First-principles data

Formula	System	Theory	Remark	Result
single gas-phase pair of neutral Na and Ba atoms	collision treated classically, repulsive wall only, lowest state found, as a function of relative translational energy	scalar-relativistic PBE0	not checked against measurements	MTCS at 100 eV 3.98 Å²; MTCS at 300 eV 2.25 Å²; MTCS at 1000 eV 1.13 Å²; MTCS at 3000 eV 0.528 Å²
bare W(110)	reaction MoCp2H2 → C10H11Mo* + H* (by C-H scission; MoCp2H2 = bis(cyclopentadienyl)dihydridomolybdenum) at a full inhibitor layer of acetic acid (bound by AcOH → C2H3O2* + ½ H2; 7.4 per nm²), less one molecule per cell,, 1.48 nm² cell, gas at 10 Pa	transition-state theory on optB88-vdW//r²SCAN+rVV10	not checked against measurements; a higher saddle may lie on the way; a product has no bond to the surface, and might desorb; with estimated vibrations	lg(k_rev/s⁻¹), T = 250 °C -3.5